NbSi<sub>2</sub> in P6<sub>2</sub>22, rhodium diffusion via vacancies, Si-site substitutional–vacancy pair, vacancy also on the Si site; optB86b-vdW on r²SCAN geometries (remark: not checked against measurements; activation energies built on it missed their lab check); energy barrier for migration parallel to [001]: 1.01 eV; upper limit on the migration energy for diffusion in all three dimensions: 1.29 eV; energy of the highest solute–vacancy exchange transition state above the lowest-energy solute–vacancy pair: 1.01 eV